Calculated properties

Calculations on the reaction Sb(CH3)3(g) → Sb(CH3)2* + CH3* (dissociative adsorption; Sb(CH3)2 goes to the Ge adatom and CH3 to the Ge rest atom) at an adatom and the nearest rest atom (bare Ge and bare Ge) on bare Ge(111)-(2×2) surface with adatoms (1.66 nm² supercell) with rev-vdW-DF2//r²SCAN+rVV10 (remark: r2SCAN+rVV10 missed its lab check on barriers; a higher saddle may lie on the way; a spin crossing wasn't calculated; its electronic state is in doubt) yield an E_a (relative to the adsorbed state) of 1.26 eV, a ΔE‡ measured from the infinitely separated reactants of 0.67 eV, a reverse activation energy of 1.96 eV and an overall energy barrier (largest rise from any state to a later one) of 1.26 eV.